Simulation summary

1. CuLa2LiO2S2 in P-4m2, No. 115: r2SCAN energy of formation -2.51 eV/atom
2. Sc7Si2Te2 in Imm2, No. 44: r2SCAN mean Bader basin volume (Sc) 14.4 Å³, mean Bader basin volume (Si) 34.3 Å³, mean Bader basin volume (Te) 37.3 Å³
3. CaCeGeO5 in C2/c: r2SCAN distance to the next conduction band 0.00 eV, hole mass 2.5 m_e, hole density of states mass 4.7 m_e, effective density of valence states at 300 K 2.5e+20 per cm³, distance to the next valence band 0.13 eV
4. CoSn2Y in P-1, No. 2: r2SCAN energy of formation -0.39 eV/atom